DFT results

ordered Si0.125Ge0.875 (P-4m2) by SCAN → calculated lowest direct band-gap energy E_dir 0.499 eV
tetragonal silicon disulfide, (100)-plane biaxial strain: +1.6%, cell clamped out of plane by hybrid DFT (HSE06) → calculated lowest direct band-gap energy E_dir 4.431 eV
CdSnZn2Te4 (I-4), +0.75% uniaxial strain along [001] by DFT-PBEsol → calculated lowest direct band-gap energy E_dir 1.252 eV
CdHgSSe3Zn2 (Cm), +1.5% biaxial strain parallel to (001) by hybrid DFT (HSE06) → calculated lowest direct band-gap energy E_dir 1.312 eV, E_strained − E_unstrained 2.709 meV per atom, mean in-plane stress (negative in compression) 1.142 GPa
rock-salt calcium telluride, +1.5% biaxial strain parallel to (110) by hybrid DFT (HSE06) → calculated lowest direct band-gap energy E_dir 3.428 eV
zinc oxide (I4cm), -4.5% biaxial strain parallel to (110) by hybrid DFT (HSE06) → calculated lowest direct band-gap energy E_dir 2.692 eV [measured: unstrained ZnO (wurtzite, P63mc): band gap = 3.37 eV (bulk)]
Li2SiSrTe4 (I-42m), (001)-plane biaxial strain: +2.4%, cell clamped out of plane by hybrid DFT (HSE06) → calculated lowest direct band-gap energy E_dir 1.405 eV, E_strained − E_unstrained 7.058 meV per atom, mean in-plane stress (negative in compression) 1.461 GPa
Ga3Al2P2Sb3 (R3m), on the lattice of Ga3Al2P2As3 by MS0 → calculated lowest direct band-gap energy E_dir 0.926 eV
S2SeZn3 (R3m) by DD-r2SCANH → calculated lowest direct band-gap energy E_dir 3.098 eV
aluminum tetraoxycarbide (I-4) by evGW0@r2SCAN → calculated lowest direct band-gap energy E_dir 6.091 eV
HfN2Zn (P3m1), at a pressure of 15 GPa by B1WC → calculated lowest direct band-gap energy E_dir 4.154 eV
CuAlSe2 (Pm), at 0.5 GPa by HSE06+D3(BJ) → calculated lowest direct band-gap energy E_dir 2.045 eV [measured: CuAlSe2 (chalcopyrite, I-42d) at ambient pressure: band gap = 2.67 eV]
ordered Mg0.5Zn0.5Te (P-4m2), [001] axis strained uniaxially by -1.2% by DFT-PBEsol → calculated lowest direct band-gap energy E_dir 1.528 eV
PtSiTi (F-43m), at a pressure of 4 GPa by SCAN+rVV10 → calculated lowest direct band-gap energy E_dir 2.096 eV
MgMoN2 (P63/mmc), +6.75% shear, axes [0001] and [11-20] by hybrid DFT (HSE06) → calculated lowest direct band-gap energy E_dir 2.341 eV
BBiS4Sr (C2/m), +1.2% biaxial strain parallel to (100) by DD-r2SCANH → calculated lowest direct band-gap energy E_dir 3.137 eV
RbCdInI6 (P312) by PBEsol0+SOC → calculated lowest direct band-gap energy E_dir 3.008 eV
Al3As2InP2 (R3m) by SOGGA → calculated lowest direct band-gap energy E_dir 1.567 eV
As2CaSr2 (P-3m1) by evGW0@r2SCAN → calculated lowest direct band-gap energy E_dir 1.540 eV
AlGa4P4Sb (R3m) by DFT (r2SCAN) → calculated lowest direct band-gap energy E_dir 0.247 eV
ordered Hg0.5Mg0.5S (P3m1) by GW (G₀W₀@PBE) → calculated lowest direct band-gap energy E_dir 1.539 eV
Ba2ZnH6 (P-3m1) by DSH → calculated lowest direct band-gap energy E_dir 3.442 eV
Cd2Hg2Mg2S5Te (C2), [010] axis strained uniaxially by -1.5% by EV93 → calculated lowest direct band-gap energy E_dir 1.337 eV
Sr3SnS4 (Pmm2), at 6 GPa by GLLB-SC → calculated lowest direct band-gap energy E_dir 0.941 eV